Computed values

According to DFT-HSE06, Te substituting for Cl (site 1 of 2) in Ag2PbSnCl6 in No. 146 (1 of 24 replaced) (remark: doubtful: a missing or small moment may come from starting with too little spin, or none) has a calculated largest energy gap near the Fermi level of 2.085 eV and a calculated gap between the highest occupied and lowest unoccupied levels of 0.000 eV.
According to optB88-vdW, ordered Hf0.5Zr1.5N in No. 65 has a density of states within about 0.4 eV of the Fermi energy of 0.512 states/eV per atom.
At the DFT-HSE06 level, the MgSnP (100) surface in No. 129 (4.4-Å-thick slab) (remark: doubtful: it includes the strain energy of another functional's geometry) shows a surface energy γ of 0.51 J/m2.
At the DFT-r2SCAN level, Ru substituting for Ir in Sr2IrNi in No. 160 (1 of 7 replaced) shows a lattice parameter along the a axis of 4.177 Å, a c of 24.32 Å, an avg. dopant–NN distance (3 neighbors) of 2.350 Å and an atomic volume change ΔΩ/Ω_0 of -0.361 %.